Compound & Symmetry & System & Theory & Total magnetic moment per atom [Bohr magnetons per atom] \\
\hline
RhCo$_2$ & P-3m1, No. 164 & - & DFT-PBEsol & 1.32 \\
NbCrN2 & P4/mmm & +1.5% uniaxial strain along [100] & DFT-HSE06 & 0.60 \\
Na$_3$Li$_2$FeF$_8$ & R-3m, No. 166 & - & DFT-r2SCAN & 0.36 \\
Hf$_2$NbTiO$_8$ & Pmm2, No. 25 & - & DFT (LDA) & 0.04 \\
VNbO4 & I-4m2 & spins alternating (101) planes & PBE+rVV10L & 0.00 \\
MoTi$_2$Cr$_2$N$_5$ & R3m, No. 160 & - & DFT-PBEsol & 0.45 \\
CuMnV$_2$Se$_7$ & C2, No. 5 & - & DFT-PBEsol & 0.39 \\
Fe$_5$Pt$_3$Ni$_2$ & P4/mmm, No. 123 & under uniaxial strain of +0.75% in the [100] direction & DFT-PBE & 1.65 \\